crystal	symmetry	system	theory	remark	result
TiCoGe₂	P4/nmm, #129	-	PBEsol	-	density of states N(E) averaged over approximately EF ± 0.2 eV 0.607 states/eV per atom; G_Hill 86.28 GPa; VRH-averaged elastic modulus E 215.1 GPa; second-order elastic constant C11 238.4 GPa; second-order elastic constant C12 114.2 GPa; second-order elastic constant C13 87.96 GPa
PtNi4CuAl6	P4mm	-	AM05	-	density of states N(E) averaged over approximately EF ± 0.4 eV 0.352 states/eV per atom
Sc₂BiSbTe₆	Cm, #8	2D sheet, 1-layer	r²SCAN+D3(BJ)	doubtful	conduction band minimum below the vacuum level 4.37 eV
Hf3SnO8	P2	-	r²SCAN	-	effective mass of electrons 1.06 mₑ
AuAgCu₂	Pmmm, #47	-	PET-OMat-S (machine-learned potential)	without LO-TO splitting	highest-frequency Γ mode without LO–TO splitting 192 cm-1
WV2O6	P42/mnm	Cd substituting for W, 1 in 4	HSE06	doubtful: the cell isn't fully relaxed	density of states N(E) averaged over approximately EF ± 0.4 eV 0.051 states/eV per atom; spin polarization near EF 99.99 %; total spin magnetic moment of the cell 12 μB; max. atomic spin moment ms 1.641 μB
cristobalite-type PNO	I2₁2₁2₁, #24	neutral nitrogen vacancy, 48-atom cell, chemical potentials of the pure elements	MACE-MPA-0 (machine-learned potential)	-	energy of formation 2.15 eV
YNbN₂	P6₃/mmc, #194	(112̄0)-oriented surface, 7.9 Å slab	MS1	-	density of states N(E) averaged over approximately EF ± 0.2 eV 0.359 states/eV per atom
LaIr₂SnGe	P4/nmm, #129	substitutional indium on the germanium site, 1 of 8 replaced	r²SCAN	-	length of lattice vector a 4.437 Å; c-axis length 10.48 Å; average of the 4 shortest interatomic distances from the doping site 2.649 Å; ΔV/V (per-atom volumes) 0.869 %
Sc2Ni6B	Fm-3m	-	HSE06	-	density of states N(E) averaged over approximately EF ± 0.2 eV 0.642 states/eV per atom
Ca₄PdPt₃In₂	P1, #1	-	r²SCAN+SOC	doubtful: it includes the strain energy of another functional's geometry	ΔH_mix relative to Ca₂Pt₂In (C2/c) and Ca₂Pd₂In (C2/c) -1.838 meV/atom
Fe₅O₈	C2/m, #12	(100)-oriented surface, 9.5 Å slab	HSE06	-	max. atomic spin moment ms 4.182 μB
Au2Cu	P-62m	-	r²SCAN	-	length of lattice vector a 7.488 Å; c-axis length 2.897 Å
Zr2PdAu	P4/mmm	Hg substituting for Au, 1 in 8	PBEsol	-	density of states N(E) averaged over approximately EF ± 0.4 eV 0.969 states/eV per atom
Sb₄SiSe₄S₄	Imm2, #44	-	PBEsol	-	G_Hill 6.44 GPa; VRH-averaged elastic modulus E 18.27 GPa; max. Γ phonon freq. (computed cell) 478.2 cm-1; median ħω of optical transitions 3.175 eV; ΔH_mix relative to Sb₄SiSe₈ (F4̄3m) and Sb₄SiS₈ (F4̄3m) 3.997 meV/atom; Poisson's ratio (Hill) 0.418
TaRh₂	Cmcm, #63	(001)-oriented surface, 3.9 Å slab	LDA	-	work function Φ 4.75 eV
MnFe₂ZnN	P4/mmm, #123	-	HSE03	-	max. atomic spin moment ms 3.455 μB
Mg₂VI₆	C2/m, #12	2D sheet, 1-layer	r²SCAN+D3(BJ)	-	conduction band minimum below the vacuum level 3.09 eV
Ga₇BAs₄Sb₄	Amm2, #38	substitutional indium on the gallium site (site 3 of 5), 1 of 14 replaced	SevenNet-0+D3(BJ) (machine-learned potential)	-	substitution energy 0.36 eV
Sc4Ir3	R-3m	(0001) surface, 21.9 Å film	HSE06	doubtful: it includes the strain energy of another functional's geometry	γ_surf 1.13 J m⁻²
MgV₄AlC₂	P6̄m2, #187	(112̄0)-oriented surface, 4.4 Å slab	r²SCAN+D3(BJ)	-	work function Φ 3.87 eV
Mg₅ZnO₆	R32, #155	substitutional hydrogen on the oxygen site (site 1 of 3), 1 of 24 replaced	r²SCAN-L	doubtful: it includes the strain energy of another functional's geometry	substitution energy 6.76 eV
Cd₄Se₃Te	R3m, #160	-	HSE06	-	calculated widest gap in the density of states around EF 0.904 eV; calculated energy gap between occupied and unoccupied states 0.904 eV
VRh	P4/mmm	(110) surface, 21.0 Å film	HISS	-	calculated E_gap 0.00 eV